Computed values

hybrid DFT (HSE06) run on rhombohedral FrRbI₂ (space group #166) finished: calculated band gap = 4.69 eV
DFT (r2SCAN) run on monoclinic Pd₃Au₂In₄ (space group #12) finished: calculated band gap = 0.00 eV
DFT (r2SCAN) run on SrRhZnIn (space group R3m) finished: calculated band gap = 0.00 eV
DFT (r2SCAN) run on Fe2PdPt (space group Cmmm) finished: calculated band gap = 0.00 eV